Relaxed structures from a DFT study of a Ge dangling bond (backed by three Ge) near the interface of Al2O3 on Ge(001)

They can include metastable forms and reference structures, such as a clean host or a free molecule. Learned potentials proposed many of the starting structures, and made any amorphous part.

A reaction's end (Al52Ge96H4O90, charge +1, net moment 1 μB), relaxed in r2SCAN:
242
Lattice="11.3521 0 0 0 11.3521 0 0.9681 0.4424 29.8057" pbc="T T T"
O 8.524 8.75 0.087
Ge 5.013 10.575 0.402
Ge 2.063 1.958 0.516
Ge 4.399 4.231 0.473
Ge 7.482 1.424 0.675
Ge 10.591 4.879 0.714
Ge 1.074 6.541 0.802
Ge 7.461 7.446 0.823
Ge 9.88 9.71 0.869
Ge 3.357 0.319 1.886
Ge 5.979 2.939 1.915
Ge 0.298 3.041 1.908
Ge 3.079 5.744 1.951
Ge 5.826 8.803 1.963
Ge 8.851 5.855 2.093
Ge 0.247 8.476 2.07
Ge 8.776 0.068 2.188
Ge 1.759 10.128 3.209
Ge 4.468 7.261 3.321
Ge 10.286 1.562 3.376
Ge 7.343 4.415 3.361
Ge 4.637 1.6 3.49
Ge 1.759 4.313 3.454
Ge 7.329 10.008 3.527
Ge 10.188 7.237 3.611
Ge 0.365 0.141 4.771
Ge 8.805 2.983 4.779
Ge 5.935 5.861 4.774
Ge 3.085 8.689 4.758
Ge 5.983 0.138 4.908
Ge 3.162 2.953 4.9
Ge 0.315 5.752 4.868
Ge 8.77 8.655 4.966
Ge 4.563 4.433 6.246
Ge 1.7 7.25 6.228
Ge 4.519 10.058 6.235
Ge 10.254 10.113 6.241
Ge 1.735 1.527 6.277
Ge 7.421 1.571 6.264
Ge 10.219 4.367 6.25
Ge 7.345 7.207 6.295
Ge 8.842 0.162 7.688
Ge 0.285 2.959 7.671
Ge 5.98 2.998 7.665
Ge 3.132 5.84 7.661
Ge 8.807 5.79 7.675
Ge 0.278 8.654 7.664
Ge 5.936 8.659 7.678
Ge 3.142 11.462 7.691
Ge 4.566 1.553 9.087
Ge 10.24 1.569 9.116
Ge 1.71 4.402 9.076
Ge 7.41 4.381 9.093
Ge 4.535 7.245 9.089
Ge 10.21 7.228 9.098
Ge 1.704 10.058 9.073
Ge 7.386 10.078 9.079
Ge 6.004 0.164 10.534
Ge 3.102 2.945 10.503
Ge 8.807 2.968 10.535
Ge 5.989 5.829 10.462
Ge 11.65 5.818 10.529
Ge 3.099 8.646 10.497
Ge 8.785 8.655 10.524
Ge 11.676 11.495 10.495
Ge 4.568 4.398 11.816
Ge 10.257 4.352 11.937
Ge 7.349 7.221 11.943
Ge 4.51 10.081 11.864
Ge 10.233 10.116 11.874
Ge 1.698 1.523 11.985
Ge 7.434 1.561 12.003
Ge 1.7 7.269 11.96
Ge 5.939 3.04 13.313
Ge 3.176 5.778 13.254
Ge 8.834 5.791 13.318
Ge 5.869 8.673 13.306
Ge 11.621 8.765 13.348
Ge 11.566 2.872 13.445
Ge 3.14 11.437 13.394
Ge 8.945 11.514 13.412
Ge 1.806 4.315 14.638
Ge 7.356 10.09 14.603
Ge 4.651 1.491 14.727
Ge 4.472 7.211 14.746
Ge 10.196 7.309 14.686
Ge 7.464 4.331 14.759
Ge 1.637 10.152 14.902
Ge 10.136 1.632 15.115
Ge 11.764 5.878 15.833
Ge 6.433 0.471 15.993
Ge 6.269 6.063 15.992
Ge 8.561 8.581 16.033
Ge 3.11 2.796 16.104
Ge 2.765 8.355 16.164
Ge 7.878 2.477 16.401
Ge 0.574 0.45 16.58
O 7.473 7.241 16.665
O 1.492 7.056 16.827
H 11.038 5.185 16.998
O 1.766 1.913 17.086
O 6.369 3.136 17.37
O 9.098 9.511 17.379
H 5.924 11.531 17.394
O 3.577 9.133 17.462
O 3.584 3.55 17.644
O 5.779 5.85 17.716
O 8.693 2.314 18.056
O 11.71 11.002 18.086
O 6.467 9.149 18.187
Al 5.237 4.231 18.402
Al 1.833 3.151 18.578
Al 0.99 6.755 18.599
Al 6.59 7.351 18.559
Al 4.775 9.175 18.69
O 1.686 5.085 18.807
Al 7.042 2.405 18.996
O 11.401 3.057 18.978
Al 8.35 9.37 18.992
O 5.775 1.262 19.205
O 1.271 8.329 19.182
O 10.747 6.204 19.331
O 8.136 7.575 19.387
Al 11.695 9.778 19.392
Al 9.861 2.213 19.543
O 5.05 7.676 19.576
O 6.591 3.951 19.72
O 4.357 4.779 19.829
O 10.06 9.16 19.832
O 4.447 10.393 19.925
Al 11.189 4.575 20.04
O 7.699 10.651 20.046
O 2.487 3.006 20.224
Al 6.014 11.286 20.222
Al 2.702 4.923 20.341
Al 9.782 7.431 20.332
O 8.1 1.887 20.356
O 10.253 0.688 20.551
O 9.761 3.732 20.686
O 1.35 10.696 20.696
Al 5.618 4.421 21.14
O 2.949 6.574 21.085
Al 3.089 10.474 21.092
O 1.053 4.963 21.285
Al 4.521 7.495 21.272
Al 8.533 11.655 21.359
Al 8.409 3.111 21.624
Al 11.607 0.437 21.656
O 5.65 6.121 21.697
O 11.163 7.377 21.72
O 8.771 6.967 21.816
Al 2.715 2.384 21.874
Al 1.392 6.612 21.933
O 3.444 0.649 22.019
O 3.506 8.987 22.003
O 6.262 11.526 21.992
O 4.562 3.292 22.061
O 6.238 8.508 22.11
O 0.955 1.893 22.321
O 7.254 4.202 22.34
Al 7.068 6.974 22.285
O 8.816 1.659 22.582
O 8.492 10.328 22.681
Al 4.903 0.6 23.066
Al 10.032 7.096 23.058
Al 6.755 9.859 23.119
O 11.259 10.881 23.155
O 2.568 3.247 23.495
O 1.716 6.702 23.595
Al 4.29 3.456 23.812
Al 3.846 9.062 23.759
O 5.106 10.374 23.869
O 7.392 6.432 23.954
Al 9.749 10.241 23.98
Al 0.889 2.688 24.051
Al 7.109 4.576 24.104
O 10.38 5.777 24.232
O 9.995 8.446 24.182
O 4.823 1.827 24.319
Al 8.86 1.825 24.296
O 10.287 2.887 24.438
O 4.438 7.594 24.38
O 5.302 4.767 24.523
O 7.368 2.753 24.584
O 2.58 10.006 24.64
Al 1.039 10.901 24.556
Al 12.127 5.915 24.728
O 7.134 9.112 24.842
O 1.311 1.222 25.049
O 9.017 11.559 25.008
O 0.871 4.23 25.187
Al 9.931 4.396 25.401
Al 4.903 6.337 25.432
Al 7.645 7.459 25.375
O 11.211 10.058 25.587
O 8.152 4.708 25.681
Al 10.721 8.245 25.945
Al 5.165 1.468 26.061
O 12.018 6.966 26.149
O 6.57 11.728 26.194
Al 7.295 3.239 26.342
Al 6.417 9.968 26.278
O 9.047 7.628 26.415
Al 3.24 10.132 26.363
O 3.718 0.565 26.458
O 6.339 6.879 26.471
Al 2.118 1.426 26.747
O 2.765 3.079 26.65
O 3.774 5.867 26.713
Al 8.386 11.672 26.747
O 5.64 2.984 26.829
O 8.5 2.143 26.938
Al 0.917 3.827 26.962
O 2.758 8.494 26.967
O 4.876 9.591 26.97
O 10.453 4.047 27.058
O 1.691 10.958 27.229
Al 2.151 6.816 27.268
O 7.909 9.953 27.335
Al 11.26 10.566 27.436
O 11.939 2.154 27.492
Al 3.484 4.326 27.596
O 9.979 11.736 27.589
O 10.712 8.899 27.664
Al 10.142 2.269 27.768
O 1.79 5.069 27.873
Al 8.981 8.657 27.942
Al 6.396 6.819 28.276
Al 3.889 8.608 28.434
H 5.535 10.545 28.85
O 6.247 5.181 28.872
O 8.005 7.45 28.902
O 2.614 1.35 28.996
O 2.558 7.313 28.973
Al 2.137 11.03 28.994
H 10.97 5.048 29.149
O 5.255 7.784 29.081
O 11.771 10.792 29.309
O 9.625 2.598 29.443
O 3.967 3.759 29.366
O 3.297 9.909 29.466
O 7.321 0.748 29.664

A reaction's end (Al52Ge96H4O90, charge +1, net moment 1 μB), relaxed in r2SCAN:
242
Lattice="11.3521 0 0 0 11.3521 0 0.9681 0.4424 29.8057" pbc="T T T"
O 8.528 8.764 0.098
Ge 10.419 4.765 0.292
Ge 2.372 1.83 0.366
Ge 5.06 10.524 0.42
Ge 4.436 4.278 0.485
Ge 7.485 1.428 0.689
Ge 0.963 6.424 0.753
Ge 7.497 7.425 0.84
Ge 9.898 9.711 0.875
H 0.978 2.427 1.027
Ge 5.996 2.961 1.925
Ge 3.04 5.779 1.912
Ge 3.417 0.228 1.959
Ge 8.917 5.79 2.031
Ge 0.257 8.428 2.031
Ge 5.859 8.774 1.986
Ge 11.331 3.349 2.118
Ge 8.777 0.069 2.194
Ge 1.696 10.106 3.221
Ge 4.445 7.259 3.32
Ge 10.226 1.574 3.44
Ge 7.35 4.457 3.361
Ge 4.649 1.634 3.504
Ge 1.779 4.348 3.477
Ge 7.328 10.018 3.542
Ge 10.167 7.229 3.582
Ge 0.347 0.157 4.791
Ge 8.754 3.006 4.821
Ge 5.922 5.875 4.778
Ge 3.07 8.698 4.76
Ge 5.975 0.148 4.92
Ge 3.156 2.96 4.917
Ge 0.304 5.78 4.873
Ge 8.771 8.655 4.96
Ge 1.686 7.268 6.243
Ge 4.506 10.066 6.239
Ge 1.726 1.536 6.291
Ge 7.392 1.583 6.298
Ge 4.557 4.445 6.258
Ge 10.21 4.383 6.258
Ge 7.338 7.218 6.296
Ge 10.239 10.117 6.251
Ge 3.133 0.116 7.7
Ge 8.83 0.17 7.7
Ge 0.275 2.973 7.678
Ge 5.96 3.011 7.691
Ge 8.798 5.804 7.681
Ge 3.119 5.851 7.667
Ge 0.266 8.668 7.679
Ge 5.928 8.669 7.681
Ge 4.549 1.56 9.103
Ge 10.232 1.579 9.123
Ge 1.699 4.413 9.085
Ge 7.404 4.393 9.102
Ge 10.2 7.237 9.108
Ge 4.527 7.255 9.093
Ge 1.696 10.068 9.085
Ge 7.374 10.086 9.088
Ge 5.995 0.172 10.543
Ge 3.088 2.954 10.514
Ge 8.8 2.977 10.543
Ge 5.98 5.839 10.468
Ge 11.641 5.827 10.538
Ge 3.092 8.654 10.504
Ge 8.775 8.664 10.531
Ge 11.667 11.506 10.503
Ge 4.56 4.405 11.821
Ge 10.251 4.359 11.945
Ge 7.341 7.229 11.949
Ge 4.503 10.088 11.872
Ge 10.226 10.123 11.88
Ge 1.688 1.531 11.995
Ge 7.428 1.568 12.008
Ge 1.694 7.276 11.966
Ge 5.932 3.047 13.315
Ge 3.17 5.785 13.26
Ge 8.828 5.798 13.321
Ge 5.862 8.679 13.313
Ge 11.615 8.772 13.352
Ge 3.133 11.444 13.4
Ge 8.939 11.52 13.417
Ge 11.557 2.88 13.453
Ge 1.801 4.32 14.643
Ge 7.353 10.094 14.608
Ge 4.649 1.495 14.73
Ge 10.192 7.313 14.689
Ge 7.459 4.336 14.76
Ge 4.467 7.215 14.75
Ge 1.632 10.156 14.906
Ge 10.132 1.636 15.12
Ge 11.759 5.882 15.837
Ge 6.432 0.476 15.996
Ge 6.266 6.066 15.993
Ge 8.559 8.584 16.036
Ge 3.108 2.799 16.105
Ge 2.761 8.359 16.168
Ge 7.879 2.483 16.401
Ge 0.571 0.453 16.582
O 7.471 7.243 16.668
O 1.489 7.059 16.83
H 11.032 5.19 17.002
O 1.765 1.914 17.087
O 6.368 3.141 17.371
O 9.101 9.512 17.382
H 5.922 11.538 17.397
O 3.575 9.138 17.463
O 3.583 3.553 17.644
O 5.777 5.852 17.717
O 8.693 2.319 18.055
O 11.706 11.005 18.088
O 6.469 9.151 18.187
Al 5.237 4.233 18.4
Al 1.831 3.151 18.577
Al 0.99 6.756 18.602
Al 6.592 7.352 18.558
Al 4.777 9.178 18.687
O 1.684 5.086 18.808
Al 7.042 2.409 18.994
O 11.401 3.057 18.977
Al 8.352 9.37 18.993
O 5.775 1.266 19.203
O 1.272 8.331 19.183
O 10.748 6.206 19.334
O 8.137 7.575 19.389
Al 11.694 9.779 19.392
Al 9.861 2.214 19.542
O 5.05 7.678 19.573
O 6.593 3.954 19.721
O 4.357 4.783 19.827
O 10.061 9.159 19.836
O 4.449 10.397 19.92
Al 11.19 4.575 20.039
O 7.701 10.652 20.044
O 2.487 3.005 20.222
Al 6.017 11.288 20.217
Al 2.702 4.921 20.34
Al 9.782 7.431 20.335
O 8.1 1.888 20.352
O 10.252 0.688 20.552
O 9.761 3.733 20.684
O 1.351 10.697 20.694
Al 5.618 4.426 21.138
O 2.947 6.572 21.085
Al 3.09 10.476 21.084
O 1.054 4.96 21.286
Al 4.518 7.493 21.266
Al 8.531 11.657 21.358
Al 8.406 3.114 21.619
Al 11.606 0.434 21.655
O 5.651 6.125 21.697
O 11.164 7.374 21.725
O 8.771 6.964 21.817
Al 2.715 2.383 21.87
Al 1.392 6.607 21.936
O 3.446 0.65 22.012
O 3.509 8.987 21.992
O 6.267 11.53 21.986
O 4.558 3.3 22.054
O 6.245 8.513 22.109
O 0.956 1.89 22.319
O 7.255 4.203 22.343
Al 7.069 6.977 22.287
O 8.81 1.663 22.579
O 8.495 10.332 22.683
Al 4.907 0.602 23.055
Al 10.031 7.091 23.061
Al 6.759 9.862 23.12
O 11.26 10.876 23.153
O 2.569 3.242 23.494
O 1.72 6.693 23.598
Al 3.852 9.063 23.745
Al 4.291 3.461 23.804
O 5.107 10.377 23.861
Al 0.891 2.681 24.048
O 7.394 6.436 23.958
Al 9.751 10.239 23.984
Al 7.114 4.577 24.106
O 10.38 5.772 24.236
O 9.989 8.441 24.186
O 4.834 1.833 24.302
Al 8.859 1.825 24.29
O 10.287 2.882 24.434
O 4.449 7.598 24.366
O 5.308 4.769 24.518
O 7.37 2.752 24.594
O 2.579 9.991 24.63
Al 1.042 10.892 24.552
Al 12.127 5.909 24.73
O 7.139 9.12 24.846
O 1.307 1.214 25.048
O 9.017 11.563 25.008
O 0.872 4.222 25.184
Al 9.935 4.387 25.402
Al 4.919 6.346 25.418
Al 7.656 7.468 25.375
O 11.205 10.056 25.582
O 8.156 4.707 25.686
Al 5.166 1.466 26.041
Al 10.722 8.243 25.951
O 12.02 6.962 26.152
O 6.571 11.733 26.193
Al 7.293 3.241 26.349
Al 6.423 9.973 26.285
O 3.724 0.546 26.415
O 9.049 7.638 26.426
Al 3.256 10.112 26.35
O 6.348 6.885 26.469
O 2.779 3.06 26.62
Al 2.132 1.407 26.738
O 3.788 5.864 26.69
Al 8.388 11.681 26.747
O 5.624 2.991 26.821
O 8.489 2.146 26.963
Al 0.925 3.808 26.957
O 2.774 8.48 26.962
O 4.887 9.588 26.978
O 10.463 4.023 27.053
O 1.697 10.934 27.214
Al 2.162 6.806 27.259
O 7.915 9.966 27.342
Al 11.262 10.571 27.429
O 11.962 2.14 27.511
Al 3.52 4.31 27.54
O 9.986 11.743 27.58
O 10.72 8.906 27.67
Al 10.15 2.267 27.775
O 1.816 5.048 27.848
Al 8.988 8.672 27.957
Al 6.416 6.829 28.274
Al 3.877 8.58 28.45
O 2.714 1.296 28.896
O 6.296 5.189 28.879
O 8.01 7.47 28.911
H 5.526 10.538 28.872
O 2.552 7.292 28.966
Al 2.143 10.993 28.972
O 5.254 7.764 29.083
O 4.029 3.752 29.316
O 11.779 10.819 29.311
O 9.63 2.591 29.451
O 3.298 9.888 29.477
O 7.309 0.758 29.679

A reaction's end (Al52Ge96H4O90, charge +1, net moment 1 μB), relaxed in r2SCAN:
242
Lattice="11.3521 0 0 0 11.3521 0 0.9681 0.4424 29.8057" pbc="T T T"
Ge 10.985 4.821 0.008
O 8.495 8.671 0.066
Ge 5.037 10.548 0.406
Ge 2.068 1.844 0.525
Ge 4.337 4.215 0.484
Ge 7.468 1.437 0.688
Ge 1.112 6.632 0.78
Ge 7.506 7.302 0.842
Ge 9.825 9.676 0.858
Ge 0.254 3.064 1.703
Ge 3.352 0.241 1.903
Ge 6.005 2.999 1.916
Ge 5.861 8.743 1.914
Ge 3.043 5.75 1.974
Ge 8.991 5.664 1.969
Ge 0.173 8.467 2.102
Ge 8.739 0.05 2.177
Ge 1.731 10.107 3.213
Ge 10.266 1.598 3.286
Ge 4.463 7.27 3.31
Ge 4.607 1.621 3.445
Ge 1.667 4.291 3.381
Ge 7.357 4.489 3.355
Ge 7.294 9.987 3.513
Ge 10.091 7.167 3.57
Ge 0.33 0.167 4.725
Ge 8.774 2.989 4.74
Ge 3.105 2.959 4.847
Ge 0.272 5.751 4.838
Ge 5.902 5.866 4.779
Ge 3.058 8.677 4.754
Ge 5.953 0.152 4.876
Ge 8.745 8.648 4.949
Ge 1.708 1.527 6.25
Ge 7.406 1.569 6.236
Ge 4.513 4.432 6.218
Ge 10.194 4.354 6.228
Ge 1.673 7.23 6.209
Ge 4.497 10.064 6.212
Ge 10.226 10.119 6.208
Ge 7.321 7.209 6.288
Ge 5.949 2.995 7.633
Ge 0.254 8.655 7.635
Ge 8.817 0.161 7.671
Ge 0.263 2.956 7.657
Ge 3.099 5.834 7.655
Ge 8.787 5.783 7.658
Ge 5.913 8.668 7.668
Ge 3.116 11.463 7.671
Ge 4.545 1.552 9.07
Ge 10.218 1.565 9.102
Ge 1.684 4.398 9.071
Ge 7.381 4.376 9.071
Ge 4.511 7.245 9.072
Ge 10.191 7.227 9.08
Ge 1.681 10.055 9.055
Ge 7.367 10.08 9.071
Ge 5.968 5.829 10.446
Ge 5.985 0.168 10.525
Ge 3.081 2.941 10.494
Ge 8.785 2.968 10.52
Ge 11.628 5.819 10.522
Ge 3.078 8.648 10.485
Ge 8.768 8.652 10.513
Ge 11.655 11.492 10.483
Ge 4.549 4.397 11.803
Ge 10.234 4.351 11.931
Ge 7.333 7.216 11.933
Ge 4.494 10.08 11.856
Ge 10.217 10.113 11.868
Ge 1.678 1.52 11.979
Ge 7.419 1.563 11.996
Ge 1.683 7.271 11.953
Ge 3.162 5.778 13.245
Ge 5.925 3.047 13.301
Ge 8.815 5.787 13.313
Ge 5.858 8.672 13.296
Ge 11.609 8.767 13.346
Ge 11.546 2.87 13.441
Ge 3.126 11.435 13.387
Ge 8.933 11.513 13.405
Ge 1.79 4.316 14.633
Ge 7.343 10.091 14.599
Ge 4.641 1.496 14.714
Ge 4.464 7.207 14.74
Ge 10.181 7.308 14.678
Ge 7.448 4.328 14.763
Ge 1.63 10.152 14.908
Ge 10.121 1.627 15.124
Ge 11.753 5.884 15.831
Ge 6.429 0.485 15.981
Ge 6.259 6.064 15.989
Ge 8.555 8.583 16.032
Ge 3.103 2.797 16.098
Ge 2.768 8.357 16.157
Ge 7.904 2.472 16.389
Ge 0.566 0.445 16.579
O 7.46 7.247 16.674
O 1.486 7.06 16.826
H 11.031 5.193 17.001
O 1.766 1.911 17.086
O 6.381 3.135 17.381
O 9.108 9.496 17.386
H 5.908 11.514 17.37
O 3.59 9.117 17.462
O 3.586 3.546 17.642
O 5.779 5.848 17.719
O 8.705 2.311 18.059
O 11.711 11.009 18.098
O 6.482 9.156 18.207
Al 5.249 4.223 18.393
Al 1.842 3.142 18.573
Al 0.998 6.76 18.596
Al 6.606 7.348 18.552
Al 4.785 9.172 18.69
O 1.691 5.085 18.809
Al 7.056 2.403 18.991
O 11.412 3.053 18.985
Al 8.361 9.364 18.998
O 5.788 1.264 19.22
O 1.282 8.331 19.193
O 10.76 6.207 19.343
O 8.144 7.569 19.403
Al 11.704 9.781 19.396
Al 9.873 2.211 19.544
O 5.064 7.674 19.582
O 6.616 3.95 19.733
O 4.37 4.773 19.825
O 10.072 9.157 19.846
O 4.458 10.389 19.93
Al 11.203 4.574 20.038
O 7.721 10.645 20.062
O 2.494 3.001 20.227
Al 6.034 11.276 20.217
Al 2.712 4.92 20.332
Al 9.796 7.429 20.342
O 8.115 1.881 20.356
O 10.27 0.695 20.578
O 9.769 3.737 20.686
O 1.357 10.697 20.713
Al 5.626 4.427 21.13
O 2.963 6.568 21.087
Al 3.097 10.473 21.091
O 1.069 4.952 21.287
Al 4.528 7.492 21.271
Al 8.55 11.66 21.368
Al 8.409 3.119 21.61
Al 11.624 0.442 21.681
O 5.662 6.121 21.708
O 11.185 7.371 21.741
O 8.793 6.96 21.833
Al 2.712 2.387 21.878
Al 1.409 6.595 21.941
O 3.452 0.653 22.019
O 3.521 8.991 22.012
O 6.277 11.518 21.993
O 4.574 3.296 22.052
O 6.258 8.51 22.131
Al 7.087 6.975 22.286
O 0.975 1.892 22.364
O 7.262 4.194 22.366
O 8.811 1.678 22.59
O 8.514 10.344 22.712
Al 4.915 0.599 23.047
Al 10.056 7.087 23.077
Al 6.773 9.868 23.128
O 11.281 10.913 23.199
O 2.591 3.25 23.515
O 1.754 6.658 23.599
Al 4.309 3.466 23.786
Al 3.851 9.077 23.768
O 5.117 10.388 23.88
O 7.409 6.428 23.959
Al 9.778 10.248 24.012
Al 0.925 2.691 24.107
Al 7.12 4.588 24.116
O 10.014 8.443 24.198
O 4.85 1.835 24.305
Al 8.883 1.83 24.296
O 10.416 5.768 24.262
O 4.417 7.599 24.398
O 10.309 2.896 24.46
O 7.373 2.74 24.628
O 5.306 4.758 24.552
Al 1.058 10.949 24.609
O 2.592 10.032 24.655
Al 0.817 5.906 24.756
O 7.138 9.119 24.862
O 9.027 11.577 25.035
O 1.345 1.262 25.143
O 0.943 4.231 25.262
Al 9.958 4.396 25.428
Al 4.839 6.332 25.446
Al 7.633 7.459 25.377
O 11.214 10.067 25.6
O 8.162 4.707 25.705
Al 5.179 1.422 26.014
Al 10.73 8.23 25.955
O 6.59 0.39 26.223
O 12.063 6.979 26.156
Al 6.444 9.973 26.305
Al 7.331 3.239 26.352
O 6.306 6.86 26.449
O 9.038 7.61 26.418
Al 3.243 10.133 26.375
O 3.731 0.592 26.476
O 3.732 5.726 26.729
O 5.593 3.022 26.82
Al 8.413 11.676 26.783
Al 2.172 1.463 26.913
O 2.82 3.17 26.903
O 8.467 2.143 27.031
Al 0.998 3.847 27.046
O 2.822 8.46 26.954
O 4.891 9.626 26.974
O 10.469 4.01 27.064
O 1.711 10.923 27.246
Al 2.204 6.791 27.305
O 7.931 9.945 27.36
Al 11.268 10.549 27.444
Al 4.213 4.081 27.528
O 11.977 2.184 27.591
O 10.016 11.757 27.588
O 10.707 8.882 27.663
Al 10.165 2.282 27.804
Al 8.978 8.607 27.977
O 1.463 5.217 28.101
Al 6.378 6.788 28.245
Al 3.963 8.613 28.427
O 5.821 5.122 28.621
H 5.527 10.585 28.845
O 8.015 7.309 28.892
O 2.649 1.257 28.96
O 2.735 7.285 28.97
Al 2.132 10.947 29.019
O 5.369 7.856 29.076
H 10.555 5.17 29.231
O 11.762 10.742 29.311
O 4.056 3.578 29.42
O 9.635 2.603 29.471
O 3.316 9.859 29.488
O 7.288 0.788 29.655
